## YPtSi3 in I4mm, (110) surface
r²SCAN results
specific surface energy: 1.12 J/m²

## Cu₂Zn₂SiS₂Cl₂ in I4̄m2
HSE results
volume per atom: 20.6 Å³ per atom

## Ru₂TiGe in P4/mmm
r²SCAN results
calculated band gap: 0.00 eV

## HgNiMn₂O₆ in C2/m, (021) surface plane
r2SCAN+U results
specific surface energy: 1.01 J/m²

## K₂Li₂Ba₄Ag₄Po₃Te₉ in Imm2
r2SCAN+rVV10 results
ρ_calc: 6.29 g/cm3
formation energy with respect to competing phases: 7 meV atom⁻¹
E_coh: 3.43 eV/atom

## Sc₂Si₃ in Fdd2
r2SCAN with the coupling to phonons results
Sommerfeld constant from r2SCAN with any spin-orbit coupling correction included: 5.14 mJ/(mol K²)

## SnGe2O6 in P-31m
r²SCAN results
G: 128 GPa
E: 324 GPa

## TlBaAlTa₂Si₂O₁₂ in P2₁2₁2₁
r²SCAN results
G: 50 GPa
E: 126 GPa

## Zr₂BS MAX phase
GGA-PBEsol results
magnetic moment: 0.00 μB/atom

## sodium niobium oxide in Pmc2₁
r2SCAN, of the electrons alone, at long wavelengths results
optical anisotropy Δn: 0.135
index of refraction: 2.216

## Cs₄FeRuO₆ in Amm2
r2SCAN+U results
formation energy per atom: -1.54 eV/atom

## Pd8Pt2Ga in C2/m, (111) surface
r²SCAN results
WF: 4.99 eV

## KYO2 in R-3m
r2SCAN+U results
ρ_calc: 4.15 g/cm3

## SbSi3Te6 in P-31m
HSE06+D3 results
magnetic moment: 0.00 μB/atom

## TiNbO4 in I41md
r2SCAN+U results
formation energy per atom: -3.11 eV/atom

## Sc₂HfB₄N in R3̄m
r²SCAN results
ρ_calc: 6.55 g/cm3
formation energy with respect to competing phases: 39 meV atom⁻¹
E_coh: 6.75 eV/atom
electronic DOS g(EF): 0.21 per eV per atom

## Ti₂CN in I4₁/amd
phonons alone in r2SCAN, at 300 K results
electron mean free path λ at 300 K (r2SCAN): 7.3 nm

## body-centered cubic sulphur hexafluoride
r2SCAN+rVV10 results
formation energy per atom: -1.94 eV/atom

## CsSnSb in P3m1, temperature: 600, bands: hse06, carriers: holes, doping: 19
strained cells' levels (r2SCAN, without spin-orbit coupling) results
hole deformation potential Ξh: 0.8 eV

## Sn3SeS2 in Pnma, temperature: 900, bands: hse06, carriers: electrons, doping: 19
strained cells' levels (r2SCAN, without spin-orbit coupling) results
electron deformation potential: 2.3 eV

## monoclinic WO3 in P21/c, (001) surface
r²SCAN results
specific surface energy: 0.47 J/m²

## Ni₂GaGe in Fm3̄m, spin-orbit: if heavy
anisotropic Eliashberg theory in r2SCAN results
anisotropic Eliashberg Tc (r2SCAN, with any spin-orbit correction): 4.5 K

## Lu₄In₂O₉ in P3̄c1
HSE results
calculated band gap: 4.27 eV

## Cu₅AlSi in Cm
r²SCAN results
magnetic moment: 0.00 μB/atom

## KTaO₂F in P3₁21
r2SCAN, for the best-conducting or the mean polarisation results
lowest plasmon energy ħω_p (highest-conductivity or averaged polarization): 2.51 eV

## Tl2Ta2SiBAsO12 in P212121
r²SCAN results
formation energy per atom: -2.38 eV/atom

## BiAsTe2S in R3m
rev-vdW-DF2 results
ρ_calc: 6.67 g/cm3
formation energy with respect to competing phases: 38 meV atom⁻¹

## Sn₅As₆ in R3̄m
r2SCAN, from the Fermi surface results
mean plasma frequency: 4.87 eV

## YTh₂N in P6₃/mmc
r²SCAN results
remark: the magnetic order is undecided
highest magnetic moment on any atom: 0.27 Bohr magnetons
saturation magnetic polarisation Js: 0.00 T
magnitude of the spin polarization at the Fermi level: 0.00 %
energy of the lowest non-ferromagnetic order relative to the ferromagnetic state: -2 meV per magnetic atom

## HfNb₄Mo in P3̄m1, (123̄2) surface plane
r²SCAN results
WF: 3.66 eV

## Os3Al3Ge2 in P4/mmm
r²SCAN results
volume per atom: 14.0 Å³ per atom

## CsNaY3(O2)F9 in Ama2, (011) surface
r2SCAN+rVV10 results
specific surface energy: 0.69 J/m²